r2SCAN meta-GGA gives missing O atom near the interface of amorphous HfO2 with amorphous Al2O3 (z = 1.9 Å into a-Al2O3 (z = 0 at interface 1), bonding neighbors: 3 Al) (remark: one site in one model; not converged with the cell's size; a lower structure may be missing; the same calculation in HSE06 missed its lab check) a (+2/0) charge transition level above the a-HfO2 VBM of 3.12 eV.
HISS predicts that V_O with added Cl near the a-HfO2/a-SiO2 interface (distance from interface 1 into the amorphous HfO2: 5.5 Å) (remark: one site in one model; the glass itself may hold the carrier; includes a wider rearrangement of the stack; its depth differs with its charge; the same calculation in HSE06 missed its lab check) has a (0/-1) charge transition level above the a-HfO2 VBM of 5.83 eV.